Calculated properties

optB88-vdW run on NbTaC2 (P-6m2, No. 187) (remark: without LO-TO splitting) finished: highest-frequency Γ mode without LO–TO splitting = 672 cm-1